DFT results

Nb5N6 (P63/mcm) by AM05 => density of states N(E) averaged over approximately E_F ± 0.4 eV 0.319 states/eV per atom
MnCoPt3Pd3 (P-4m2), -3.6% uniaxial strain along [001] by RPBE => density of states N(E) averaged over approximately E_F ± 0.2 eV 1.123 states/eV per atom, spin polarisation near the Fermi level -27.40 %, max. atomic spin moment m_s 3.772 Bohr magnetons
baddeleyite-type TiO2 (P21/c), -1% biaxial strain in the (010) plane by revPBE => hole effective mass (harmonic mean over directions) 1.315 m₀; vs experiment: unstrained TiO2 (anatase, I41/amd): hole mass = 0.8 m_e (298 K)
ThPb3 (Pm-3m) by r2SCAN meta-GGA (remark: without LO-TO splitting) => top zone-centre optical mode 103 cm^-1
V3Sr4NaO12 (Im-3m) by PBE+U => atomic volume 12.4 A^3/atom
HfTaSe4, sheet, -1.5% biaxial strain in its plane by PBEsol+SOC => computed electronic band gap 0.00 eV
FePd (P-6m2) by PET-OMat-S (machine-learned potential) => bulk modulus K 162 GPa
NbSc3N4 (Pm-3m), using the HfSc3N4 cell parameters by DFT (PBE) => density of states N(E) averaged over approximately E_F ± 0.2 eV 0.212 states/eV per atom
WGeSi (I4mm), at 3 GPa by r2SCAN meta-GGA => atomic volume 14.0 A^3/atom
CoFe2Mn (P2/m), +2% biaxial strain in (001), no Poisson relaxation by PET-OMat-S (machine-learned potential) => strain energy 9.101 meV/atom, mean biaxial stress (tension positive) 6.055 GPa
W2TaN3 (P-62c) by MACE-MPA-0 (machine-learned potential) => minimum optical phonon frequency ω_min at the Γ point (imaginary modes negative) 102.2 cm^-1
CdZnSn2O6 (R3), +0.5% biaxial strain in the (0001) plane by PBE0@PBE => computed E_g^dir 3.671 eV
Ti2SiGe (Pmma), -1% (010) biaxial strain by r2SCAN meta-GGA => atomic volume 17.4 A^3/atom
SnHfCd2O6 (P4/m) by MACE-MPA-0 (machine-learned potential) => minimum optical phonon frequency ω_min at the Γ point (imaginary modes negative) -101.6 cm^-1
Bi2Te2Se (R-3m), -1% (0001) biaxial strain by PBE+D3(BJ) => out-of-plane strain ε_⊥ for the (0001) orientation 1.128 %
ZrSnCa2O6 (Fm-3m), at 5 gigapascals by PET-MAD-S 1.6+D3(BJ) (machine-learned potential) => minimum optical phonon frequency ω_min at the Γ point (imaginary modes negative) -252.6 cm^-1